PW91 predicts that HfCoGa5 (P4/mmm) has an electronic DOS in a window of about ±0.2 eV centered on the Fermi energy of 0.383 states/eV per atom.

r2SCAN gives YSn3 (Fm-3m) (on the lattice of YCd3) (remark: without LO-TO splitting) a top zone-centre optical mode of 154 cm-1.

PBE+D3(BJ) predicts that HfPtSe4 (P-3m1) has a V/N of 22.4 A^3/atom.

PBEsol predicts that Al10Cu4Ru (No. 166) (+0.8% (0001) biaxial strain) has a lattice constant a of 4.090 Å, a lattice constant c of 49.86 Å, a D_calc of 4.311 g cm⁻³, an average nearest-neighbour interatomic distance of 2.490 Å, a shortest bond length from Cu to its first coordination sphere of 2.475 Å and a largest Cu–ligand distance in the first coordination shell of 2.548 Å.

LDA predicts that YScAl2N4 (R-3m) has a reciprocal of the direction-averaged inverse hole effective mass of 0.462 mₑ.

PBE gives SnZrSr2O6 (No. 123) (remark: doubtful: it includes the strain energy of another functional's geometry) a ΔHf of -2.73 eV per atom.

r2SCAN predicts that SnCs4O4 (No. 15) (remark: doubtful: it includes the strain energy of another functional's geometry) has a ΔHf of -1.62 eV per atom.

TPSS predicts that VLiK2S4 (No. 70) has a me* of 1.76 mₑ.

HSEsol predicts that GaScS3 (No. 156) (1.5 GPa) has a calculated bandgap energy of 2.37 eV.

PBE gives Zn3Hg3Mg2S8 (No. 156) ((0001) plane strained biaxially by +2%, remaining dimensions unchanged) a calculated smallest direct gap of 0.421 eV.

HSE06@PBE gives a 2D sheet of GaSe (uniaxial ΔL/L0 = +3% along the in-plane direction orthogonal to a shortest lattice vector) an E_vac − E_VBM of 6.23 eV.

HSE06@PBE gives SnHfSr2O6 (No. 124) a calculated bandgap energy of 5.42 eV.

PBEsol gives TlTe (No. 140) (+2% (100) biaxial strain) (remark: doubtful) an electronic DOS in a window of about ±0.4 eV centered on the Fermi energy of 0.301 states/eV per atom.

PBEsol gives 4H-SiC (P63mc) (-0.5% biaxial strain in the (10-10) plane) a lattice constant c of 10.04 Å, a D_calc of 3.231 g cm⁻³, an average nearest-neighbour interatomic distance of 1.882 Å, a shortest bond length from Si to its first coordination sphere of 1.881 Å, a largest Si–ligand distance in the first coordination shell of 1.890 Å and a (10-10) out-of-plane strain of 0.180 %. Experimentally, unstrained SiC (4H, P63mc) has a = 3.073, c = 10.053 Å (300 K, X-ray diffraction) and a density of 3.22 g/cm³ (298 K, from lattice parameters).

PBEsol gives Cu2Al3 (P-3m1) a V/N of 14.5 A^3/atom.

PBEsol predicts that Ti2ZnCdO6 (No. 146) (-1% (0001) biaxial strain) has a (0001) out-of-plane strain of 0.991 %.

PBEsol predicts that GaIn3P4 (No. 47) (1.5 GPa) has a largest P–ligand distance in the first coordination shell of 2.670 Å and a volume change of -2.575 %.

r2SCAN+D3(BJ) gives Al2PAs (No. 115) a V/N of 21.5 A^3/atom.

RPBE gives NbAl2 (P6222) an electronic DOS in a window of about ±0.2 eV centered on the Fermi energy of 0.812 states/eV per atom.

PBEsol gives GaInLu2O6 (No. 187) a minimum optical phonon frequency ω_min at the Γ point (imaginary modes negative) of -59.00 cm-1.

PBE predicts that Al4As3Sb (No. 160) (-1% (0001) biaxial strain) (remark: without LO-TO splitting) has a top zone-centre optical mode of 370 cm-1.

PET-MAD-S 1.6 (machine-learned potential) gives AlGaAsSb (No. 156) a minimum optical phonon frequency ω_min at the Γ point (imaginary modes negative) of 61.56 cm-1.

PET-OMAD-S (machine-learned potential) predicts that AuCuPdGe (No. 216) (5 GPa) has a V/N of 14.4 A^3/atom.

PBE predicts that YSc2N3 (No. 164) (remark: doubtful: it includes the strain energy of another functional's geometry) has a ΔHf of -1.80 eV per atom.